Computed values

Compound & Case & Theory & Remark & Result \\
\hline
amorphous InGaZnO4 & Ga atom (neighbours O at 1.78, 1.85 and 1.87 Å; H at 1.63 Å; nearest metal Zn at 2.87 Å; 1.63 Å from the defect) at an O vacancy holding one H (charge +1; as H on metal; the missing O was bonded to 2 In, 1 Ga and 1 Zn; nearest metals Ga at 1.7 Å, In at 2.4 Å, Zn at 2.6 Å, In at 2.8 Å and Zn at 3.2 Å) & HSE06 on r²SCAN geometries & such values missed their lab check; a learned potential made the glass & ⁷¹Ga C_Q 11.2 MHz; asymmetry parameter η of the electric field gradient tensor 0.59 \\
amorphous In-Ga-Zn-O (In:Ga:Zn = 2:1:2) & Ga atom (bonded to 5 O; 4.00 Å from the defect) at an O vacancy (charge 0; the missing O was bonded to 2 In and 2 Zn; nearest metals Zn at 1.6 Å, Zn at 1.7 Å, In at 1.9 Å, In at 2.6 Å and Ga at 3.4 Å) & r²SCAN & such values missed their lab check; a learned potential made the glass; the sign means little, as η is near 1 & ⁷¹Ga C_Q -8.9 MHz; asymmetry parameter η of the electric field gradient tensor 1 \\
gallium zinc oxide (amorphous, 1 Ga per 2 Zn) & Ga atom (neighbours O at 1.91, 1.93, 1.93, 1.96 and 1.97 Å; nearest metal Zn at 2.77 Å; 3.17 Å from the defect) at interstitial H (charge +1; as a hydroxyl; nearest metals Zn at 2.5 Å, Zn at 2.5 Å, Zn at 2.7 Å, Zn at 2.9 Å and Zn at 3.2 Å) & r²SCAN & such values missed their lab check; a learned potential made the glass; includes a lasting rearrangement of the glass & ⁷¹Ga C_Q 18.2 MHz; asymmetry parameter η of the electric field gradient tensor 0.79 \\
indium gallium oxide (amorphous, 1 In per 1 Ga) & Ga atom (bonded to 5 O; 3.53 Å from the defect) at interstitial H (charge -1; as H on metal; nearest metals In at 1.9 Å, In at 2.0 Å, Ga at 2.6 Å, In at 2.9 Å and Ga at 3.4 Å) & HSE06 on r²SCAN geometries & such values missed their lab check; a learned potential made the glass; usually not the lowest form at this charge; includes a lasting rearrangement of the glass & ⁷¹Ga C_Q -19.8 MHz \\
amorphous In-Ga oxide (In:Ga = 1:2) & Ga atom (bonded to 5 O; 3.87 Å from the defect) at an O vacancy (charge 0; the missing O was bonded to 2 In and 1 Ga; nearest metals Ga at 1.6 Å, In at 1.9 Å, In at 2.4 Å, Ga at 3.0 Å and Ga at 3.4 Å) & HSE06 on r²SCAN geometries & such values missed their lab check; a learned potential made the glass & ⁷¹Ga C_Q -16.3 MHz \\
amorphous Ga2O3 & Ga atom (bonded to 4 O at 1.81 to 1.87 Å) (the lower in coupling of 2 such), defect-free, quenched sample 1 & r²SCAN & such values missed their lab check; a learned potential made the glass & ⁷¹Ga C_Q -17.0 MHz; asymmetry parameter η of the electric field gradient tensor 0.36 \\
amorphous In-Ga-Zn-O (In:Ga:Zn = 2:2:1) & Ga atom (bonded to 4 O at 1.84 to 1.87 Å) (the higher in coupling of 2 such), defect-free, quenched sample 8 & LAK on r²SCAN geometries & such values missed their lab check; a learned potential made the glass; the sign means little, as η is near 1 & ⁷¹Ga C_Q 12.1 MHz \\
amorphous In-Ga-Zn-O (In:Ga:Zn = 2:3:1) & Ga atom (neighbours O at 1.81, 1.86 and 1.88 Å; H at 1.60 Å; nearest metal Zn at 3.06 Å; 1.6 Å from the defect) at an O vacancy holding one H (charge +1; as H on metal; the missing O was bonded to 2 In, 1 Ga and 1 Zn; nearest metals Ga at 1.8 Å, In at 2.1 Å, Zn at 2.5 Å, In at 2.5 Å and In at 3.6 Å) & r²SCAN & such values missed their lab check; a learned potential made the glass & ⁷¹Ga C_Q -13.8 MHz; asymmetry parameter η of the electric field gradient tensor 0.87 \\
amorphous In-Ga-Zn-O (In:Ga:Zn = 1:3:2) & Ga atom (bonded to 4 O at 1.80 to 1.89 Å) (the highest in coupling of 4 such), defect-free, quenched sample 4 & r²SCAN & such values missed their lab check; a learned potential made the glass & ⁷¹Ga C_Q -11.9 MHz; asymmetry parameter η of the electric field gradient tensor 0.86 \\
amorphous In-Ga-Zn-O (In:Ga:Zn = 1:2:1) & Ga atom (bonded to 5 O at 1.87 to 2.02 Å), defect-free, quenched sample 4 & LAK on r²SCAN geometries & such values missed their lab check; a learned potential made the glass & ⁷¹Ga C_Q 12.0 MHz \\
indium gallium oxide (amorphous, 2 In per 1 Ga) & Ga atom (bonded to 5 O; 2.50 Å from the defect) at interstitial H (charge -1; as a hydroxyl; nearest metals In at 2.5 Å, Ga at 2.5 Å, In at 2.6 Å, In at 2.6 Å and In at 2.9 Å) & HSE06 on r²SCAN geometries & such values missed their lab check; a learned potential made the glass; it may ionize in a larger cell; metals trap two of the electrons, and in HSE06 such forms are almost never as stable as charge +1; includes a lasting rearrangement of the glass & ⁷¹Ga C_Q 20.8 MHz \\
indium gallium oxide (amorphous, 1 In per 5 Ga) & Ga atom (bonded to 6 O; 3.60 Å from the defect) at interstitial H (charge -1; as H on metal; nearest metals Ga at 1.7 Å, In at 2.0 Å, Ga at 3.1 Å, Ga at 3.2 Å and Ga at 3.2 Å) & r²SCAN & such values missed their lab check; a learned potential made the glass; usually not the lowest form at this charge; includes a lasting rearrangement of the glass & ⁷¹Ga C_Q 11.3 MHz; asymmetry parameter η of the electric field gradient tensor 0.35 \\
amorphous In-Ga-Zn oxide (In:Ga:Zn = 1:1:2) & Ga atom (neighbours O at 1.82, 1.85 and 1.89 Å; H at 1.56 Å; nearest metal Ga at 2.97 Å; 1.56 Å from the defect) at interstitial H (charge -1; as H on metal; nearest metals Ga at 1.6 Å, Zn at 2.1 Å, Ga at 2.6 Å, Zn at 2.7 Å and Ga at 3.1 Å) & LAK on r²SCAN geometries & such values missed their lab check; a learned potential made the glass; usually not the lowest form at this charge & ⁷¹Ga C_Q -16.0 MHz; asymmetry parameter η of the electric field gradient tensor 0.38 \\
amorphous In-Ga-Zn-O (In:Ga:Zn = 1:4:1) & Ga atom (bonded to 5 O at 1.89 to 2.04 Å), defect-free, quenched sample 2 & r²SCAN & such values missed their lab check; a learned potential made the glass & ⁷¹Ga C_Q -10.5 MHz; asymmetry parameter η of the electric field gradient tensor 0.84 \\
amorphous In-Ga-Zn-O (In:Ga:Zn = 3:1:2) & Ga atom (bonded to 4 O; 3.36 Å from the defect) at an O vacancy (charge 0; the missing O was bonded to 2 In and 1 Ga; nearest metals Ga at 1.5 Å, In at 1.8 Å, In at 2.5 Å, Ga at 3.4 Å and Zn at 3.5 Å) & HSE06 on r²SCAN geometries & such values missed their lab check; a learned potential made the glass & ⁷¹Ga C_Q -18.4 MHz \\